[r2SCAN+rVV10] W(110) (clean surface), reaction Hf(NMe2)4 → C8H23HfN4* + H* (by C-H scission; Hf(NMe2)4 = tetrakis(dimethylamido)hafnium), 1.13 nm² cell: C–H separation at the saddle point for the bond that breaks = 1.48 angstrom, lower limit of the transition-state imaginary frequency = 1117 cm-1, ZPE correction to ETS (reference: separated reactants) = -0.11 eV